## W (Im-3m), interstitial P, under 1 bar of P2, if no compound forms
PBEsol on rescaled r²SCAN geometries results
remark: not checked against measurements
common logarithm of the equilibrium P-to-host atom ratio in solid solution at 100 °C: -65.1
common logarithm of the equilibrium P-to-host atom ratio in solid solution at 400 °C: -38.2
common logarithm of the equilibrium P-to-host atom ratio in solid solution at 800 °C: -25.6

## nickel monosilicide (#62), interstitial phosphorus atom (P_i), host Ni forced off its site and replaced there by P, exposed to 1 bar PH3 + 1 bar H2, compound formation suppressed
r²SCAN results
remark: not checked against measurements
common logarithm of the equilibrium P-to-host atom ratio in solid solution at 100 °C: -36.2
common logarithm of the equilibrium P-to-host atom ratio in solid solution at 400 °C: -19.9
common logarithm of the equilibrium P-to-host atom ratio in solid solution at 800 °C: -12.2

## Mo (Im-3m), P trapped at a vacancy, vacancies in equilibrium, under 1 bar each of PH3 and H2, if no compound forms
PBEsol on rescaled r²SCAN geometries results
remark: not checked against measurements; beyond the dilute limit, so only a formal value
common logarithm of the equilibrium P-to-host atom ratio in solid solution at 100 °C: 8.0
common logarithm of the equilibrium P-to-host atom ratio in solid solution at 400 °C: 5.1
common logarithm of the equilibrium P-to-host atom ratio in solid solution at 800 °C: 4.0